Simulation summary

SiH3N(C(CH3)(NCH3))(CH3) adsorbed on Sc/Si-terminated ScSi(010) (axes c < a < b) was studied in rev-vdW-DF2, where its shortest bond from adsorbate N to surface Sc equals 2.30 Å, its shortest bond from adsorbate Si to surface Sc equals 2.73 Å, its shortest bond from adsorbate H to surface Sc equals 1.98 Å, its longest C-N bond length within the adsorbate equals 1.47 Å, its C-C bond length within the adsorbate equals 1.50 Å and its N-Si bond length within the adsorbate equals 1.85 Å.